Simulation summary

TiAsI [P3m1], ultrathin sheet, 1 layer by rev-vdW-DF2 (remark: doubtful) -> electron affinity (EA) 4.89 eV
Al2NP(11-20) [P3m1], 3.5 Å film by PBEsol+D3 -> electron affinity (EA) 2.97 eV